Computed values

According to harmonic transition-state theory on rev-vdW-DF2, loss of one I atom from adsorbed SiICH3 to the surface, forming SiCH3* and I*, on Si-terminated TiSi2 (C54) (111) (remark: this method missed its lab check on barriers) has a log10(k_1/s⁻¹), forward step, T = 200 °C of 9.5, a log10(k_1/s⁻¹), forward step, T = 300 °C of 10.1, a log10(k_1/s⁻¹), forward step, T = 400 °C of 10.5 and a common logarithm of the rate constant of the back reaction in s⁻¹ per site, at 300 °C and unit coverages of 8.3.

According to harmonic transition-state theory on rev-vdW-DF2, the reaction CH3C(O)NC* → CH3CO* + CN* on Ru(0001) (remark: this method missed its lab check on barriers) has a log10(k_1/s⁻¹), forward step, T = 200 °C of 3.5, a log10(k_1/s⁻¹), forward step, T = 300 °C of 5.1, a log10(k_1/s⁻¹), forward step, T = 400 °C of 6.3 and a common logarithm of the rate constant of the back reaction in s⁻¹ per site, at 300 °C and unit coverages of 4.3.

At the harmonic transition-state theory on RPBE//rev-vdW-DF2 level, the reaction SiCH3* → CH3* + Si* on Si-terminated tetragonal MoSi2(112) (remark: the surface itself rearranges) shows a log10(k_1/s⁻¹), forward step, T = 200 °C of 2.0, a log10(k_1/s⁻¹), forward step, T = 300 °C of 3.9 and a log10(k_1/s⁻¹), forward step, T = 400 °C of 5.2.

At the harmonic transition-state theory on rev-vdW-DF2 level, the decomposition of surface-bound CHCF to surface-bound CCF and hydrogen adatom on Ir(111) (remark: this method missed its lab check on barriers) shows a log10(k_1/s⁻¹), forward step, T = 200 °C of -1.0, a log10(k_1/s⁻¹), forward step, T = 300 °C of 1.5, a log10(k_1/s⁻¹), forward step, T = 400 °C of 3.3, a common logarithm of the rate constant of the back reaction in s⁻¹ per site, at 300 °C and unit coverages of 6.8 and a base-10 logarithm of the reactive sticking coefficient at 300 °C of 0.0.

At the harmonic transition-state theory on optB88-vdW//rev-vdW-DF2 level, the formation of MoCl3* and NH2* from Mo(NH2)Cl3* on the Mo/N-terminated (001) facet of β-phase Mo2N (remark: the same calculation in rev-vdW-DF2 missed its lab check on barriers) shows a log10(k_1/s⁻¹), forward step, T = 200 °C of 2.1, a log10(k_1/s⁻¹), forward step, T = 300 °C of 4.0, a log10(k_1/s⁻¹), forward step, T = 400 °C of 5.4 and a common logarithm of the rate constant of the back reaction in s⁻¹ per site, at 300 °C and unit coverages of 8.8.

At the harmonic transition-state theory on RPBE//rev-vdW-DF2 level, the bond scission of adsorbed CHCHCH that gives C2H2* and CH* on the Si-terminated (111) surface of CoSi2 shows a log10(k_1/s⁻¹), forward step, T = 200 °C of -1.1, a log10(k_1/s⁻¹), forward step, T = 300 °C of 1.3, a log10(k_1/s⁻¹), forward step, T = 400 °C of 3.0 and a common logarithm of the rate constant of the back reaction in s⁻¹ per site, at 300 °C and unit coverages of 9.0.

At the harmonic transition-state theory on rev-vdW-DF2 level, the reaction AlH2(dmap)* → AlH2* + dmap* on Cu(111) (dmap: 1-dimethylamino-2-propoxide) (remark: this method missed its lab check on barriers; only an estimate, as no saddle converged; further bonds break past the saddle) shows a log10(k_1/s⁻¹), forward step, T = 200 °C of -7.9, a log10(k_1/s⁻¹), forward step, T = 300 °C of -4.3, a log10(k_1/s⁻¹), forward step, T = 400 °C of -1.8, a common logarithm of the rate constant of the back reaction in s⁻¹ per site, at 300 °C and unit coverages of 6.9 and a base-10 logarithm of the reactive sticking coefficient at 300 °C of -8.0.

According to harmonic transition-state theory on RPBE//rev-vdW-DF2, the reaction SiCl3F* → SiCl2F* + Cl* on Ni-terminated δ-Ni2Si(100) (axes b < a < c) (remark: the reactant is unbound in this method, so this means little) has a log10(k_1/s⁻¹), forward step, T = 200 °C of 8.1, a log10(k_1/s⁻¹), forward step, T = 300 °C of 8.8 and a log10(k_1/s⁻¹), forward step, T = 400 °C of 9.4.

At the harmonic transition-state theory on optB88-vdW//rev-vdW-DF2 level, Rh(CH2CHCCH2)(a) → Rh(a) + CH2CHCCH2(a) on the (211) face of rhodium (remark: the same calculation in rev-vdW-DF2 missed its lab check on barriers) shows a log10(k_1/s⁻¹), forward step, T = 200 °C of 8.1, a log10(k_1/s⁻¹), forward step, T = 300 °C of 8.8, a log10(k_1/s⁻¹), forward step, T = 400 °C of 9.4 and a common logarithm of the rate constant of the back reaction in s⁻¹ per site, at 300 °C and unit coverages of 11.5.

According to harmonic transition-state theory on rev-vdW-DF2, the reaction cyclo[CH2CH2CH2CHCHCH]* → chd* + H* on Si-terminated TiSi(210) (axes b < c < a) (chd: 1,3-cyclohexadiene) (remark: this method missed its lab check on barriers) has a log10(k_1/s⁻¹), forward step, T = 200 °C of 5.4, a log10(k_1/s⁻¹), forward step, T = 300 °C of 6.7, a log10(k_1/s⁻¹), forward step, T = 400 °C of 7.5 and a common logarithm of the rate constant of the back reaction in s⁻¹ per site, at 300 °C and unit coverages of 7.8.

At the harmonic transition-state theory on rev-vdW-DF2 level, the decomposition of surface-bound BHBr2 to surface-bound BHBr and bromine adatom on Mo(111) (remark: this method missed its lab check on barriers; a reactant or product has no intact minimum; further bonds break past the saddle) shows a log10(k_1/s⁻¹), forward step, T = 200 °C of 12.4, a log10(k_1/s⁻¹), forward step, T = 300 °C of 12.4, a log10(k_1/s⁻¹), forward step, T = 400 °C of 12.5 and a base-10 logarithm of the reactive sticking coefficient at 300 °C of 0.0.

According to harmonic transition-state theory on rev-vdW-DF2, Ta(NH2)Cl* → Ta(NH2)* + Cl* on the N-terminated ε-TaN(10-11) surface (remark: this method missed its lab check on barriers) has a log10(k_1/s⁻¹), forward step, T = 200 °C of 5.9, a log10(k_1/s⁻¹), forward step, T = 300 °C of 7.1, a log10(k_1/s⁻¹), forward step, T = 400 °C of 7.9 and a common logarithm of the rate constant of the back reaction in s⁻¹ per site, at 300 °C and unit coverages of 9.4.

At the harmonic transition-state theory on rev-vdW-DF2 level, the reaction Cu(Cp)* + H* → Cu* + CpH* on Al-terminated θ-CuAl2(001) (remark: this method missed its lab check on barriers; the saddle is only one stage's, and another may be higher; DFT didn't follow the whole path) shows a log10 k_fwd (s⁻¹ per site, unit coverages) at 200 °C of 3.9, a log10 k_fwd (s⁻¹ per site, unit coverages) at 300 °C of 5.4 and a log10 k_fwd (s⁻¹ per site, unit coverages) at 400 °C of 6.4.

At the harmonic transition-state theory on RPBE//rev-vdW-DF2 level, the reaction Al(C2H5)F2* → AlF2* + C2H5* on Al-terminated γ-TiAl(110) (remark: no saddle was found on the path) shows a log10(k_1/s⁻¹), forward step, T = 200 °C of 7.4, a log10(k_1/s⁻¹), forward step, T = 300 °C of 8.5, a log10(k_1/s⁻¹), forward step, T = 400 °C of 9.3, a common logarithm of the rate constant of the back reaction in s⁻¹ per site, at 300 °C and unit coverages of 11.6 and a base-10 logarithm of the reactive sticking coefficient at 300 °C of 0.0.

At the harmonic transition-state theory on rev-vdW-DF2 level, the loss of one Cl atom from adsorbed AlCl2I to the Al/Sc-terminated Al3Sc(111) surface, leaving AlClI* and Cl* (remark: this method missed its lab check on barriers) shows a log10(k_1/s⁻¹), forward step, T = 200 °C of 9.6, a log10(k_1/s⁻¹), forward step, T = 300 °C of 10.2, a log10(k_1/s⁻¹), forward step, T = 400 °C of 10.6, a common logarithm of the rate constant of the back reaction in s⁻¹ per site, at 300 °C and unit coverages of 10.1 and a base-10 logarithm of the reactive sticking coefficient at 300 °C of 0.0.

At the harmonic transition-state theory on r2SCAN+rVV10//rev-vdW-DF2 level, the bond scission of adsorbed Al(CH3)2ClF that gives Al(CH3)ClF* and CH3* on the Al-terminated (110) surface of Al3Ti (remark: the same calculation in rev-vdW-DF2 missed its lab check on barriers) shows a log10(k_1/s⁻¹), forward step, T = 200 °C of 2.1, a log10(k_1/s⁻¹), forward step, T = 300 °C of 3.7, a log10(k_1/s⁻¹), forward step, T = 400 °C of 4.9 and a common logarithm of the rate constant of the back reaction in s⁻¹ per site, at 300 °C and unit coverages of 2.3.

According to harmonic transition-state theory on optB88-vdW//rev-vdW-DF2, the CH3NH2* → CH3* + NH2* step on ruthenium/silicon-terminated CsCl-type RuSi(110) (remark: the same calculation in rev-vdW-DF2 missed its lab check on barriers) has a log10(k_1/s⁻¹), forward step, T = 200 °C of -10.2, a log10(k_1/s⁻¹), forward step, T = 300 °C of -6.2, a log10(k_1/s⁻¹), forward step, T = 400 °C of -3.3, a common logarithm of the rate constant of the back reaction in s⁻¹ per site, at 300 °C and unit coverages of -4.1 and a base-10 logarithm of the reactive sticking coefficient at 300 °C of -13.5.

At the harmonic transition-state theory on r2SCAN+rVV10//rev-vdW-DF2 level, the ring-opening step cyclo[C(CH2CH3)(O)CHCHCHCH]* -> CH3CH2C(O)CHCHCHCH* on the Co(0001) surface (remark: the same calculation in rev-vdW-DF2 missed its lab check on barriers) shows a log10(k_1/s⁻¹), forward step, T = 200 °C of 6.4, a log10(k_1/s⁻¹), forward step, T = 300 °C of 7.5, a log10(k_1/s⁻¹), forward step, T = 400 °C of 8.3 and a log₁₀ of the backward rate constant k_b (s⁻¹) at 300 °C of 9.1.

According to harmonic transition-state theory on optB88-vdW//rev-vdW-DF2, the surface reaction HN(CH3)2* → N(CH3)2* + H* on the Si-terminated IrSi(011) surface (axes b < a < c) (remark: the same calculation in rev-vdW-DF2 missed its lab check on barriers) has a log10(k_1/s⁻¹), forward step, T = 200 °C of 6.6, a log10(k_1/s⁻¹), forward step, T = 300 °C of 7.7, a log10(k_1/s⁻¹), forward step, T = 400 °C of 8.5, a common logarithm of the rate constant of the back reaction in s⁻¹ per site, at 300 °C and unit coverages of 7.2 and a base-10 logarithm of the reactive sticking coefficient at 300 °C of 0.0.

At the harmonic transition-state theory on optB88-vdW//rev-vdW-DF2 level, the reaction SiO* → O* + Si* on Co/Si-terminated CoSi(100) (remark: the same calculation in rev-vdW-DF2 missed its lab check on barriers) shows a log10(k_1/s⁻¹), forward step, T = 200 °C of 6.9, a log10(k_1/s⁻¹), forward step, T = 300 °C of 8.0, a log10(k_1/s⁻¹), forward step, T = 400 °C of 8.7, a common logarithm of the rate constant of the back reaction in s⁻¹ per site, at 300 °C and unit coverages of 11.9 and a base-10 logarithm of the reactive sticking coefficient at 300 °C of 0.0.

At the harmonic transition-state theory on RPBE//rev-vdW-DF2 level, the bond scission of adsorbed Ta(CH3)4Cl that gives Ta(CH3)3Cl* and CH3* on the Al-terminated (110) surface of Al3Ta (remark: the barrier may be too low, as DFT didn't follow the whole path) shows a log10(k_1/s⁻¹), forward step, T = 200 °C of 13.0, a log10(k_1/s⁻¹), forward step, T = 300 °C of 13.1, a log10(k_1/s⁻¹), forward step, T = 400 °C of 13.1 and a common logarithm of the rate constant of the back reaction in s⁻¹ per site, at 300 °C and unit coverages of 0.0.

At the harmonic transition-state theory on r2SCAN+rVV10//rev-vdW-DF2 level, the reaction Al(CH3)* → Al* + CH3* on Al/Ni-terminated NiAl(110) precovered with 12.8 Al per nm² (0.94 nm² of surface per periodic cell) (remark: the same calculation in rev-vdW-DF2 missed its lab check on clean surfaces' barriers) shows a log10(k_1/s⁻¹), forward step, T = 200 °C of 4.9, a log10(k_1/s⁻¹), forward step, T = 300 °C of 6.2 and a log10(k_1/s⁻¹), forward step, T = 400 °C of 7.0.

According to harmonic transition-state theory on rev-vdW-DF2, Ni(cyclo[C(CHCH3)CHCHCHCH])* → Ni* + cyclo[C(CHCH3)CHCHCHCH]* on Si-terminated NiSi2(111) (remark: this method missed its lab check on barriers; a bond is so stretched that an adsorbate may be little more than its pieces) has a log10(k_1/s⁻¹), forward step, T = 200 °C of 11.7, a log10(k_1/s⁻¹), forward step, T = 300 °C of 11.8 and a log10(k_1/s⁻¹), forward step, T = 400 °C of 11.9.

According to harmonic transition-state theory on rev-vdW-DF2, the surface reaction MoO2Cl2* + Si* → MoO2Cl* + SiCl* on the Si-terminated Mo5Si3(110) surface (remark: this method missed its lab check on barriers; a lower minimum lies just before the saddle) has a log10 k_fwd (s⁻¹ per site, unit coverages) at 200 °C of 8.5, a log10 k_fwd (s⁻¹ per site, unit coverages) at 300 °C of 9.5 and a log10 k_fwd (s⁻¹ per site, unit coverages) at 400 °C of 10.2.